Simulation summary

In3AlAs4 [P-43m], Pd on In's site, an ordered alloy / r²SCAN+rVV10 with HSE06 band edges + a polaron self-interaction correction (remark: spin-orbit coupling matters here, and is left out; less sure for a partly filled d or f shell; may be too deep; a charge may not be stable) / transition level above valence band (0/-1) 0.64 eV / transition level below conduction band (0/-1) 0.40 eV
wurtzite gallium mononitride [#186], N_i-Sn_Ga associate, most stable configuration of each charge state / r2SCAN (remark: the pair may not be bound; not checked against measurements) / transition level above valence band (+1/0) 1.24 eV / pressure coefficient of the transition level's height above the valence band (+1/0) -18 meV/GPa / pressure coefficient of the transition level's depth below the conduction band (+1/0) 53 meV/GPa
cubic ordered Mg0.75Cd0.25Te [#215], Pt_Mg defect, ordered alloy / HSE06 (remark: spin-orbit coupling matters here, and is left out; less sure for a partly filled d or f shell; the host's gap may be too narrow) / transition level above valence band (+1/0) 0.55 eV / transition level below conduction band (+1/0) 2.20 eV / transition level above valence band (0/-1) 1.54 eV / transition level below conduction band (0/-1) 1.21 eV
elemental silicon-I, Ga_Si-Ga_Si associate, μ_tot(q = -1) = 1 μB, μ_tot(q = -2) = 0 μB / r2SCAN (remark: the pair isn't bound at some charges; this method missed its lab check) / transition level above valence band (-1/-2) 0.67 eV / transition level below conduction band (-1/-2) 0.10 eV
zinc-blende ZnS [F-43m], Ti on Zn's site, net spin 0 μB at charge +2 and 1 μB at charge +1 / r2SCAN (remark: this method missed its lab check) / transition level above valence band (+2/+1) 0.53 eV / transition level below conduction band (+2/+1) 2.18 eV
2H-aluminium nitride, Y_Al-C_N associate, most stable configuration of each charge state / DD-r²SCAN (remark: its two charges lie on unlike sites or axes; not checked against measurements) / transition level above valence band (+3/0) 1.05 eV / pressure coefficient of the transition level's height above the valence band (+3/0) -6 meV/GPa / pressure coefficient of the transition level's depth below the conduction band (+3/0) 50 meV/GPa
cubic ordered AlSb0.75As0.25 [#215], P_Al defect, ordered alloy / HSE06 (remark: spin-orbit coupling matters here, and is left out) / transition level above valence band (+1/0) 0.64 eV / transition level below conduction band (+1/0) 0.78 eV
hafnon (hafnium(IV) silicate), Cu_Hf defect, μ_tot(q = -1) = 2 μB, μ_tot(q = -2) = 1 μB / DD-r²SCAN / transition level above valence band (-1/-2) 2.14 eV / transition level below conduction band (-1/-2) 6.45 eV